Y$_3$AmS$_6$ (P2$_1$/m)
functional: r2SCAN meta-GGA
calculated E$_g$ (direct): 0.16 eV
calculated band gap with SOC: 0.00 eV

Tl$_2$PbHfSe$_4$ (C2/c)
functional: HSE06 hybrid DFT
calculated E$_g$ (direct): 2.03 eV
calculated band gap with SOC: 0.74 eV
calculated spin-orbit-corrected direct band-gap energy: 1.81 eV

Ba7Mn8V2O10F23 (Cmmm)
functional: HSE06 hybrid DFT
calculated E$_g$ (direct): 0.84 eV

Cs$_2$BaSnO$_4$ (I$\bar{4}$)
functional: r2SCAN+rVV10
calculated E$_g$ (direct): 3.27 eV
calculated band gap with SOC: 3.19 eV

Sr$_2$TaO$_3$N (Immm)
functional: HSE06 hybrid DFT
calculated E$_g$ (direct): 1.84 eV
calculated band gap with SOC: 1.82 eV
calculated spin-orbit-corrected direct band-gap energy: 1.82 eV

KSbH$_2$Br$_8$ (P$\bar{1}$)
functional: HSE06 hybrid DFT
calculated E$_g$ (direct): 1.98 eV
calculated band gap with SOC: 1.91 eV
calculated spin-orbit-corrected direct band-gap energy: 1.91 eV

Ba$_2$AuInO$_4$ (P4/mmm)
functional: HSE06 hybrid DFT
calculated E$_g$ (direct): 3.21 eV
calculated band gap with SOC: 2.74 eV
calculated spin-orbit-corrected direct band-gap energy: 3.11 eV

LaMoO$_4$F (C2/m)
functional: HSE06 hybrid DFT
calculated E$_g$ (direct): 5.41 eV
calculated band gap with SOC: 5.32 eV

Tl2Mg2US6 (C2/m)
functional: HSE06 hybrid DFT
calculated E$_g$ (direct): 2.13 eV
calculated band gap with SOC: 1.97 eV
calculated spin-orbit-corrected direct band-gap energy: 1.97 eV

C$_6$H$_{22}$B$_{10}$Ge$_2$ (P2/c)
functional: HSE06 hybrid DFT
calculated E$_g$ (direct): 5.87 eV
calculated band gap with SOC: 5.85 eV

CsK$_2$LaCl$_6$ (R3)
functional: HSE06 hybrid DFT
calculated E$_g$ (direct): 6.74 eV
calculated band gap with SOC: 6.55 eV

Cu$_2$Ge(PO$_4$)$_2$(OH)$_2$·4H$_2$O (P2$_1$/c)
functional: r2SCAN+U
calculated E$_g$ (direct): 3.02 eV

Rb3NaAg2Sb2 (Pm)
functional: HSE06 hybrid DFT
calculated E$_g$ (direct): 1.69 eV
calculated band gap with SOC: 1.46 eV
calculated spin-orbit-corrected direct band-gap energy: 1.64 eV

Mg3Nb2O8 (C2/m)
functional: HSE06 hybrid DFT
calculated E$_g$ (direct): 6.08 eV
calculated band gap with SOC: 5.93 eV

Li$_2$TaNbO$_4$ (P$\bar{6}$m2)
functional: HSE06 hybrid DFT
calculated E$_g$ (direct): 2.23 eV
calculated band gap with SOC: 2.17 eV
calculated spin-orbit-corrected direct band-gap energy: 2.17 eV

LiSrPuO$_5$ (C2/c)
functional: HSE06 hybrid DFT
calculated E$_g$ (direct): 3.20 eV

NaGeBr$_3$ (R3c)
functional: HSE06 hybrid DFT
calculated E$_g$ (direct): 2.84 eV
calculated band gap with SOC: 2.72 eV

BaZnB$_2$O$_5$ (C2)
functional: GW (G0W0 from r2SCAN)
calculated E$_g$ (direct): 7.06 eV
VBM quasiparticle weight Z: 0.80
spectral weight of the quasiparticle peak at the CBM: 0.86
calculated band gap with SOC: 6.54 eV
calculated spin-orbit-corrected direct band-gap energy: 7.05 eV

K$_3$Ca$_3$IO$_8$ (R$\bar{3}$m)
functional: HSE06 hybrid DFT
calculated E$_g$ (direct): 2.29 eV
calculated band gap with SOC: 2.28 eV
calculated spin-orbit-corrected direct band-gap energy: 2.28 eV

CeH2I3 (P-1)
functional: r2SCAN+rVV10
calculated E$_g$ (direct): 0.96 eV
calculated band gap with SOC: 0.91 eV

orthorhombic Sr2NdCu2GaO7 (Ima2)
functional: HSE06 hybrid DFT
remark: 4f levels left out
calculated E$_g$ (direct): 3.26 eV

La$_2$CuGaS$_5$ (Cmc2$_1$)
functional: HSE06 hybrid DFT
calculated E$_g$ (direct): 1.97 eV
calculated band gap with SOC: 1.90 eV

Sr$_9$Cu$_2$Zn$_4$O$_{14}$ (C2/m)
functional: HSE06 hybrid DFT
calculated E$_g$ (direct): 3.68 eV
calculated band gap with SOC: 3.61 eV

C$_8$H$_{12}$Br$_2$O$_4$ (P2$_1$/c)
functional: HSE06 hybrid DFT
calculated E$_g$ (direct): 5.74 eV
calculated band gap with SOC: 5.66 eV

KLi$_3$Ca$_4$Cl$_{12}$ (Im$\bar{3}$)
functional: r2SCAN+rVV10
calculated E$_g$ (direct): 6.19 eV

C$_2$H$_5$Cu$_2$N$_5$O$_5$S (P2$_1$/c)
functional: HSE06 hybrid DFT
calculated E$_g$ (direct): 3.27 eV

LiAcUO$_5$ (C2/c)
functional: HSE06 hybrid DFT
calculated E$_g$ (direct): 3.77 eV
calculated band gap with SOC: 3.51 eV
calculated spin-orbit-corrected direct band-gap energy: 3.51 eV

C$_{11}$H$_{10}$Br$_2$O$_2$ (P$\bar{1}$)
functional: HSE06 hybrid DFT
calculated E$_g$ (direct): 4.93 eV
calculated band gap with SOC: 4.93 eV

KNaOsF6 (P312)
functional: r2SCAN meta-GGA
calculated E$_g$ (direct): 0.76 eV
calculated band gap with SOC: 0.70 eV

C10H2I2O2S2 (P21/c)
functional: HSE06 hybrid DFT
calculated E$_g$ (direct): 1.65 eV
calculated band gap with SOC: 1.61 eV
calculated spin-orbit-corrected direct band-gap energy: 1.61 eV

Cs2KMn2Br7 (I4/mmm)
functional: HSE06 hybrid DFT
calculated E$_g$ (direct): 4.67 eV

C$_{12}$H$_{13}$B$_2$N (P$\bar{1}$)
functional: HSE06 hybrid DFT
calculated E$_g$ (direct): 3.42 eV
calculated band gap with SOC: 3.36 eV